Si1 W1 [P2₁3]; r²SCAN; density: 12.28 g/cm^3; energy relative to the most stable decomposition products: 77 meV per atom; E_coh per atom: 6.48 eV per atom; D(E_F): 0.52 per eV per atom
O6 Sc3 Y1 [Ia3̄]; r²SCAN; density: 4.21 g/cm^3; energy relative to the most stable decomposition products: 33 meV per atom; E_coh per atom: 7.15 eV per atom
FeSi-type RuSi [P213]; r²SCAN; density: 8.22 g/cm^3; energy relative to the most stable decomposition products: -74 meV per atom [experiment: density = 8.3 g/cm³ (cubic, T^4)]
Cl9 K2 Ta3 [P1̄], treated as non-magnetic; r²SCAN; density: 4.29 g/cm^3; E_coh per atom: 4.41 eV per atom